First-principles data

SnO2 (amorphous), reaction Sn-O + H2 → Sn-H + H-O of one molecule with one Sn-O bond, at one 2.03 Å bond picked as typical, with the attacked Sn bonded to 6 O, and the leaving O to 3 Sn at angles of 107° and 127° to the bond
functional: r²SCAN+rVV10
remark: a learned potential made the glass; reducing the cations instead may be far more favourable; the attacked bond doesn't fully break
zero-point correction to the transition-state energy (relative to the free gas and the empty glass): 0.10 eV

Zr2Al2O7 (amorphous), reaction Al-O + H2 → Al-H + H-O of one molecule with one Al-O bond, at one 1.83 Å bond picked as typical, with the attacked Al bonded to 5 O, and the leaving O to 2 Al and 1 Zr at angles of 105° and 152° to the bond
functional: r²SCAN+rVV10
remark: a learned potential made the glass; other bonds change too
zero-point correction to the transition-state energy (relative to the free gas and the empty glass): 0.14 eV
zero-point correction to the reaction energy (from the free gas and the empty glass): 0.26 eV

Si52N56H16 supercell representing Si-rich amorphous SiN:H with 13 at% H, reaction Si-Si + H2 → Si-H + H-Si of one molecule with one Si-Si bond, at one 2.37 Å bond picked as typical, with the attacked Si bonded to 1 H, 2 N and 1 Si, and the leaving Si to 2 N and 2 Si at angles of 105°, 115° and 124° to the bond
functional: r²SCAN+rVV10
remark: the glass is a bond-switching model; other bonds change too; the highest of 2 saddles; rough, as the saddle's unstable mode wasn't resolved; a higher saddle may lie on the way
zero-point correction to the transition-state energy (relative to the free gas and the empty glass): 0.13 eV

Si40O70 model of amorphous SiOₓ with x = 1.75, reaction Si-O + HCl → Si-Cl + H-O of one molecule with one Si-O bond, at one 1.63 Å bond picked as typical, with the attacked Si bonded to 4 O, and the leaving O to 2 Si at an angle of 137° to the bond
functional: r²SCAN+rVV10
remark: the glass is a bond-switching model; rough, as the saddle's unstable mode wasn't resolved
zero-point correction to the transition-state energy (relative to the free gas and the empty glass): 0.09 eV

bare Al(111), reaction CCTBA → CO* + C11H10Co2O5* (dissociative adsorption), 1.10 nm² cell
functional: r²SCAN+rVV10
zero-point correction to the transition-state energy (relative to the separated reactants): -0.07 eV
zero-point correction to the reaction energy (from the separated reactants to the product): -0.06 eV

hydroxylated monoclinic HfO2(-111), with 2.3 terminal OH, 2.3 bridging OH and 2.3 H2O per nm², reaction O-H* + InMe3 → O-InMe2* + CH4 (first ligand exchange), 1.31 nm² cell
functional: r²SCAN+rVV10
zero-point correction to the transition-state energy (relative to the separated reactants): -0.07 eV
zero-point correction to the reaction energy (from the separated reactants to the separated products): 0.02 eV

Si(100)-(2×1):H with one H on each dimer atom, etch step (*Si)2SiI2 + I(g) → (*Si)SiI3 + *Si• (I• breaking the Si-Si back bond; once the site has reacted with 1 HI), 1.18 nm² cell
functional: r²SCAN+rVV10
remark: a structure isn't fully relaxed; its electronic state is in doubt; without the halogen atom's spin-orbit coupling
zero-point correction to the transition-state energy (relative to the separated reactants): -0.01 eV

GeSe2 (amorphous), reaction Se-Se + H2S → Se-SH + H-Se of one molecule with one Se-Se bond, at one 2.36 Å bond picked as typical, with the attacked Se bonded to 1 Se and 1 Ge, and the leaving Se to 1 Ge and 1 Se at an angle of 98° to the bond
functional: r²SCAN+rVV10
remark: a learned potential made the glass; other bonds change too; the highest of 2 saddles
zero-point correction to the transition-state energy (relative to the free gas and the empty glass): 0.04 eV

clean InN(0001)-(2×2) with In adatoms, reaction N2H4(g) → N2H3* + H* (dissociative adsorption; N2H3 goes to the In rest atom and H to the In adatom) at an adatom and the nearest rest atom (bare In and bare In), 1.30 nm² cell
functional: r²SCAN+rVV10
remark: its electronic state is in doubt
zero-point correction to the transition-state energy (relative to the separated reactants): -0.15 eV
zero-point correction to the reaction energy (from the separated reactants to the product): -0.11 eV

hydrogenated amorphous silicon carbonitride (SiCN:H) with 21% H (modelled as Si46N32C26H28), reaction Si-C + H2 → Si-H + H-C of one molecule with one Si-C bond, at one 1.96 Å bond picked as typical, with the attacked Si bonded to 3 N and 1 C, and the leaving C to 4 Si at angles of 111°, 122° and 127° to the bond
functional: r²SCAN+rVV10
remark: the glass is a bond-switching model; other bonds change too; this glass's gap and easiest reactions may be those of defects
zero-point correction to the transition-state energy (relative to the free gas and the empty glass): 0.13 eV

amorphous SiO2 surface with an F coverage of 4.1 nm⁻², etch step (*O)3SiF + Cl(g) → (*O)2SiClF + *O• (Cl• breaking the Si-O back bond, from the Si side), at a site where one Si atom starts bonded to F at 1.56, O at 1.61, O at 1.62, O at 1.63 Å, 1.45 nm² cell
functional: r²SCAN+rVV10
remark: one patch of a glass that a learned potential made; one site of one small amorphous model; the surface is metastable, as it has a lower form; without the halogen atom's spin-orbit coupling
zero-point correction to the transition-state energy (relative to the separated reactants): -0.02 eV
zero-point correction to the adsorption energy before reaction: 0.01 eV
zero-point correction to the reaction energy (from the separated reactants to the product): -0.02 eV

GeSe (amorphous), reaction Ge-Ge + H2S → Ge-SH + H-Ge of one molecule with one Ge-Ge bond, at one 2.72 Å bond picked as typical, with the attacked Ge bonded to 2 Se and 1 Ge, and the leaving Ge to 2 Se and 2 Ge at angles of 114°, 115° and 127° to the bond
functional: r²SCAN+rVV10
remark: a learned potential made the glass; includes a lasting rearrangement of the glass
zero-point correction to the transition-state energy (relative to the free gas and the empty glass): -0.03 eV

fluorine-doped silicate glass (SiOF) with 7 at% F (Si36F8O68 supercell), reaction Si-O + H2S → Si-SH + H-O of one molecule with one Si-O bond, at one 1.59 Å bond picked as typical, with the attacked Si bonded to 1 F and 3 O, and the leaving O to 2 Si at an angle of 153° to the bond
functional: r²SCAN+rVV10
remark: the glass is a bond-switching model; rough, as the saddle's unstable mode wasn't resolved; the attacked bond doesn't fully break
zero-point correction to the transition-state energy (relative to the free gas and the empty glass): 0.08 eV